Calculated properties

Compound; Space group; System; Functional; Remark; Result
orthorhombic La4Al5Br2 (lanthanum aluminum bromide); Cmmm, No. 65; r2SCAN cell and atomic positions, with b > a > c; LAK + Boltzmann transport with a constant mean free path; "the same calculation in r2SCAN missed its lab check; so anisotropic that a polycrystal's value can lie far from the mean"; "ordinary low-field Hall coefficient R_H for B ∥ a at 295 K (negative for electrons) -11.5 ×10⁻¹⁰ m³/C; ordinary Hall coefficient R_0 at 295 K in a weak field parallel to b (negative for electron-like carriers) -7.80 ×10⁻¹⁰ m³/C; ordinary part of the weak-field Hall coefficient at 295 K for H//c (R_H < 0 if electron-like) -12.6 ×10⁻¹⁰ m³/C; orientation-averaged normal Hall coefficient at 295 K (low field, negative for n-type conduction) -10.6 ×10⁻¹⁰ m³/C"
hexagonal La-Pd-Al compound LaPd2Al3; P6/mmm, No. 191; r2SCAN-optimized geometry; HSE06 + Boltzmann transport with a constant relaxation time; the same calculation in r2SCAN missed its lab check on Hall coefficients for a constant mean free path; "ordinary low-field Hall coefficient R_H for B ∥ a at 295 K (negative for electrons) 0.546 ×10⁻¹⁰ m³/C; ordinary part of the weak-field Hall coefficient at 295 K for H//c (R_H < 0 if electron-like) 1.64 ×10⁻¹⁰ m³/C; orientation-averaged normal Hall coefficient at 295 K (low field, negative for n-type conduction) 0.909 ×10⁻¹⁰ m³/C"
hexagonal Y-Mg-Ga compound YMgGa; P-62m, No. 189; r2SCAN-optimized geometry; HSE06 + Boltzmann transport with a constant mean free path; "the same calculation in r2SCAN missed its lab check; the mean Hall coefficient's sign depends on the scattering that is assumed; so anisotropic that a polycrystal's value can lie far from the mean"; "ordinary low-field Hall coefficient R_H for B ∥ a at 295 K (negative for electrons) -70.6 ×10⁻¹⁰ m³/C; ordinary part of the weak-field Hall coefficient at 295 K for H//c (R_H < 0 if electron-like) 111 ×10⁻¹⁰ m³/C; orientation-averaged normal Hall coefficient at 295 K (low field, negative for n-type conduction) -10.1 ×10⁻¹⁰ m³/C"
fcc La; Fm-3m, No. 225; r2SCAN-optimized geometry; LAK + Boltzmann transport with a constant relaxation time; "the same calculation in r2SCAN missed its lab check on Hall coefficients for a constant mean free path; the structure isn't fully relaxed; the lattice has imaginary phonons at 295 K in one or more functionals"; weak-field ordinary Hall coefficient at 295 K -0.342 ×10⁻¹⁰ m³/C